DFT results

Within TM, neutral Hg on the Se site (Hg_{Se}) in sodium mercury selenide Na2HgSe2 (I4/mmm) (25-atom host supercell, chemical potentials taken from the elemental phases) (remark: doubtful: it includes the strain energy of another functional's geometry) is found to have an E_form of 1.8 eV. Au replacing Ni (Au_{Ni}) in L12 PtNi3 (Pm-3m) (1-in-24 replacement) was studied in GGA-PBEsol, where its density of electronic states g(E) within roughly 0.4 eV on either side of the Fermi level equals 1.505 states/eV per atom, its spin polarization near EF equals -49.17 %, its total spin moment ms of the cell equals 17.49 μB and its highest spin magnetic moment among all atomic sites equals 0.703 μB.